## melt-quenched amorphous InGaZnO₄ (quench rate 3 K/ps), O atom (bonded to 2 Ga and 1 Zn; 3.12 Å from the defect) at an O vacancy holding one H (charge -1; as H on metal; the missing O was bonded to 2 Ga and 1 Zn; nearest metals Ga at 1.6 Å, Zn at 1.7 Å, Ga at 2.1 Å, Ga at 3.1 Å and Zn at 3.5 Å)
r2SCAN meta-GGA results
remark: such values missed their lab check; a learned potential made the glass; it may ionize in a larger cell; metals trap two of the electrons, and in HSE06 such forms are almost never as stable as charge +1
¹⁷O quadrupole coupling C_Q (eQV_zz/h): 5.40 MHz
quadrupolar asymmetry parameter ηQ: 0.48